DFT results

| formula | space group | case | theory | remark | result |
|---|---|---|---|---|---|
| monoclinic InAg3 | C2/m, #12 | (100) slab, t_film = 5.0 Å | r²SCAN | doubtful: it includes the strain energy of another functional's geometry | γ_surf 0.73 J/m2 |
| monoclinic AlGaSc2YN5 | Cm, #8 | - | PET-MAD-S 1.6 (machine-learned potential) | - | isotropic shear modulus μ (Hill approximation) 103.5 GPa; modulus of elasticity (Hill average) 261.6 GPa; max. Γ phonon freq. (computed cell) 701.4 1/cm; alloy formation enthalpy from the Cm parent compounds Y3GaAlN5 and Sc3GaAlN5 29.11 meV per atom; Voigt-Reuss-Hill Poisson ratio ν_VRH 0.264; speed of sound (longitudinal, polycrystalline) 7.930 km/s |
| titanium(II) selenide | - | (100) surface slab, roughly 10 Å in thickness, outermost Se sites occupied by S | GGA-PBE | - | average DOS within approximately ±0.2 eV of the Fermi level 0.800 states/eV per atom |
| monoclinic CuPdIr2B2 | Cc, #9 | - | vdW-DF-cx | - | average DOS within approximately ±0.4 eV of the Fermi level 0.352 states/eV per atom |
| gallium monoselenide | - | 2D sheet | GGA-PBE | - | calculated largest Eg near the Fermi energy 1.814 eV; calculated energy separation between the highest filled and lowest empty states 1.814 eV |
| Pt3Cu | Pmmm | (110) surface, 9.0 Å film | GGA-PBE | - | average nearest-neighbor distance 2.700 angstrom; film thickness (nucleus to nucleus) 6.836 angstrom; shortest nearest-neighbor distance 2.674 angstrom |
| CsCl-type ruthenium monoaluminide | - | (110) slab, t_film = 8.4 Å | GGA-PBE | doubtful: it includes the strain energy of another functional's geometry | γ_surf 2.22 J/m2 |
| NiCoFe | - | (001) surface slab, thickness ≈ 12 Å, indices referred to the ordered cell | GGA-PBE | - | work function Φ 4.99 eV |
| CoRuSi4 | P4/mmm | - | AM05 | doubtful: it includes the strain energy of another functional's geometry | alloy formation enthalpy from the Fm-3m parent compounds CoSi2 and RuSi2 -17.78 meV per atom |
| CdZnSe2 | P3m1 | (11-20) surface, 6.2 Å film | PET-MAD-S 1.6 (machine-learned potential) | - | γ_surf 0.35 J/m2 |
| α-hafnium nitride bromide | - | neutral N-on-Br antisite, 24-site supercell | HSE | doubtful | calculated largest Eg near the Fermi energy 1.617 eV |
| tetragonal ordered CdSe0.8Te0.2 | I-4m2, #119 | - | PET-OMAD-S+D3(BJ) (machine-learned potential) | - | isotropic shear modulus μ (Hill approximation) 12.68 GPa; modulus of elasticity (Hill average) 35.26 GPa; elastic stiffness coefficient c11 76.26 GPa; elastic stiffness coefficient c12 36.09 GPa; elastic stiffness coefficient c13 48.56 GPa; elastic stiffness coefficient c33 61.33 GPa |